Calculated properties

r2SCAN+rVV10 gives LiCaSb (P4/nmm) a net magnetic moment of 0.00 μB/atom.
r2SCAN+rVV10 predicts that Zn$_3$In$_2$Te$_6$(10-10) surface (R3) has a surface energy of 0.47 J/m2.
r2SCAN+rVV10 gives Sc$_4$SnS$_2$ (Cmcm) a density of 4.23 g/cm³, an energy above competing phases of 23 meV/atom, a cohesive energy of 5.30 eV/atom and a states at Fermi level of 0.61 per eV per atom.
HSE gives In$_2$Ga$_3$P$_3$S$_3$ (Cm) a formation energy of -0.54 eV/atom.
the study of a defect (r2SCAN, against HSE06's band edges) gives the point defect $\mathrm{Ge_{As}}$ in CdZnSi$_2$As$_4$ (I-4) a defect's formation energy in mid-gap, under the growth that favours it of 0.68 eV and a defect's formation energy in mid-gap on its cheapest site, under the growth that favours it of 0.68 eV.
r²SCAN predicts that Bi2IrO6 (P42/mnm) has a formation energy of -1.01 eV/atom.
r2SCAN+rVV10 predicts that Ca$_3$Pd$_2$(11-20) surface (R-3) has a work function of 2.74 eV.
r2SCAN+rVV10 gives Sr$_5$Ga$_2$Bi (I4/mcm) a calculated band gap of 0.00 eV.
HSE06+D3 predicts that In$_7$Sb$_{25}$S$_{48}$ (Cm) (spin polarisation off) has a calculated band gap of 1.77 eV.
r²SCAN predicts that the point defect $\mathrm{F_{i}}$ in Zn$_2$Sn$_2$As$_3$N (C2) has a binding energy of one added F atom of 2.27 eV, a volume that one added F atom takes up of 5.5 Å³ and a change of the cell's net moment with one F atom added of 0.00 μB.
optB86b-vdW gives Ge$_7$PF$_{32}$ (I-43m) a volume of 15.8 Å³/atom.
HSE predicts that PbGe$_2$O$_6$ (P-31m) has a calculated least direct gap of 1.74 eV.